| Compound | Space group | Case | observed | Method | Result |
|---|---|---|---|---|---|
| X2-Y2SiO5 | C2/c | (20-1) surface | - | r2SCAN meta-GGA | surface energy σ 1.1 J/m2 |
| Cd2TeS | P3m1 | (10-10) surface | - | r2SCAN+rVV10 | surface energy σ 0.3 J/m2 |
| Co₃Mn₂O₈ | No. 44 | - | - | r2SCAN+U | calculated density 5.21 g cm⁻³; ΔE vs. competing phases 30 meV per atom |
| mercury titanate | No. 161 | - | - | r2SCAN+rVV10 | E_f -2.2 eV/atom |
| Ga₄BiAs₃ | No. 215 | - | - | r2SCAN+rVV10 | net magnetization 0.0 μ_B/atom |
| Na₂Li₇Sb₃ | No. 164 | - | - | HSE06 hybrid DFT | theoretical band-gap energy 1.2 eV |
| scrutinyite (lead dioxide) | - | - | density 9.87 g/cm³ (scrutinyite); PbO2 (P42/mnm): cohesive energy 970.7 kJ/mol, or 3.354 eV per atom (298 K) | r2SCAN meta-GGA | calculated density 9.66 g cm⁻³; ΔE vs. competing phases -44 meV per atom; cohesive energy 3.80 eV/atom; N(EF) 0.02 per eV per atom |
| Co7Si18 | C2/m | - | - | r2SCAN meta-GGA | net magnetization 0.0 μ_B/atom |